Simulation summary

According to r²SCAN, a (100) slab of orthorhombic InAlAsSb in Pmn21 (15.1 Å film) has a surface energy σ of 0.54 J/m^2.

According to r²SCAN, a (001) slab of orthorhombic Ru4Ni in Immm (6.5 Å film) has a surface energy σ of 2.81 J/m^2.

According to PET-MAD-S 1.6 (machine-learned potential), a (100) slab of monoclinic Mg3Hf2TaN6 in C2/m (19.9 Å film) has a surface energy σ of 1.36 J/m^2.

At the PBEsol level, a (100) slab of tetragonal FePt2Ga in I4/mmm (3.9 Å film) shows a surface energy σ of 1.98 J/m^2.

According to SevenNet-0 (machine-learned potential), the (100) surface of Zr4CoNi in I422 (12.7 Å film) has a surface energy σ of 2.06 J/m^2.

According to LDA, the (11-20) surface of ZrAgAl in P63/mmc (9.1 Å film) (remark: doubtful: it includes the strain energy of another functional's geometry) has a surface energy σ of 1.82 J/m^2.

At the LDA level, a (001) slab of orthorhombic CrGe2 in Pnma (4.1 Å film) (remark: doubtful: it includes the strain energy of another functional's geometry) shows a surface energy σ of 1.99 J/m^2.

At the PBEsol level, a (100) slab of tetragonal YScSi in I4/mmm (4.2 Å film) shows a surface energy σ of 1.31 J/m^2.

At the PBEsol level, a (100) slab of tetragonal YFe2BSi in I4mm (3.7 Å film) shows a surface energy σ of 2.32 J/m^2.

At the MACE-MPA-0 (machine-learned potential) level, a (11-20) slab of rhombohedral Sc4RhInGa2 in R-3m (9.5 Å film) shows a surface energy σ of 0.99 J/m^2.

According to PBEsol, the (11-20) surface of Ba2AuCu in R3m (4.5 Å film) has a surface energy σ of 0.58 J/m^2.

At the r²SCAN+rVV10 level, a (010) slab of orthorhombic LaYNiCu in Amm2 (11.3 Å film) shows a surface energy σ of 1.31 J/m^2.